DFT-r2SCAN gives Si-site In near the a-SiO₂/a-InGaZnO₄ interface (layer: amorphous SiO₂, distance from interface 2: 5.8 Å, bonded atoms: 4 O) (remark: one site in one model; involves a charge at which the stack's own anions bond to each other; not converged with the cell's size; the same calculation in HSE06 missed its lab check) an ε(+2/+1) − E_VBM, a-InGaZnO₄ of 0.43 eV and an ε(+1/-1) − E_VBM, a-InGaZnO₄ of 0.63 eV.